First-principles data

Cu(IO3)2 in P21/m | r2SCAN+rVV10 shifted to the HSE06 gap | photon energy hν at the 1 per micron onset of direct absorption: 3.73 eV | calculated onset–gap separation (E_onset − E_gap): 0.28 eV | photon energy hν at the 10 per micron onset of direct absorption: 4.94 eV | direct optical absorption coefficient α at λ = 589 nm: 0.00 per μm | ideal PCE at 0.5 μm absorber thickness (direct transitions only): 0.4 %
TiOF2 in P4/mmm | r2SCAN shifted to the HSE06 gap | ordinary refractive index at 589 nm: 1.64 | refractive index at 589 nm for light polarized along c: 2.52
Sn2Co2BaO7 in C2/m | r2SCAN+U | n(Sn 5p) per atom summed over filled states: 0.9 | occupied Sn 5p band center relative to the valence band maximum: -4.76 eV | n(O 2p) per atom summed over filled states: 5.2 | occupied O 2p band center relative to the valence band maximum: -2.94 eV
C10H8CoN2S2 in C2/c | r2SCAN+rVV10 | formation energy: 0.00 eV atom⁻¹